Computed values

intermetallic MnPd<sub>4</sub> [I4/m] by HSE06 (remark: not the ground state) -> net magnetic moment μ 1.10 Bohr magnetons per atom
Hf<sub>2</sub>TiIrO<sub>8</sub> (hafnium titanium iridium oxide), slab cut parallel to the (010) plane, t<sub>film</sub> ≈ 10 Å, surface ∥ parent {110}_tet by PBEsol -> net magnetic moment μ 0.08 Bohr magnetons per atom
intermetallic Fe<sub>2</sub>Ga<sub>3</sub> [P-3m1] by optB86b-vdW -> net magnetic moment μ 0.78 Bohr magnetons per atom
Np2Se5 [P42/nmc], (001) surface, 15.5 Å film by rVV10 (remark: doubtful: the k-mesh, or the interpolation on it, may be too coarse) -> net magnetic moment μ 0.94 Bohr magnetons per atom
MnSn<sub>4</sub>Te<sub>5</sub> (manganese tin telluride) [I4] by HSE06 -> net magnetic moment μ 0.50 Bohr magnetons per atom
Fe2NiAs [I-4], (100) surface, 9.1 Å film by optB88-vdW -> net magnetic moment μ 1.22 Bohr magnetons per atom
intermetallic FePd<sub>2</sub>Zn [P4/mmm], (110) slab, 7.8 Å slab by WC -> net magnetic moment μ 0.85 Bohr magnetons per atom
intermetallic Ni<sub>5</sub>Hg [Cmmm] by r2SCAN (remark: doubtful) -> net magnetic moment μ 0.49 Bohr magnetons per atom